Ti2WN4 [Cmmm] by r²SCAN → total magnetic moment per atom 0.00 Bohr magnetons per atom
W2LiCs2NSe6 [P-42_1m] by r2SCAN+rVV10 → density 4.67 g/cm³, energy relative to the most stable decomposition products 99 meV per atom, atomization energy per atom 4.24 eV/atom
Ti5ON4 [Immm] by r²SCAN (remark: 88% if the elements aren't told apart) → area fraction of the dominant facet family in the Wulff shape 62 %
Be3ZnMgSe3S2 [Cmc2_1] by r2SCAN+rVV10 → cell volume per atom 18.5 Å³ per atom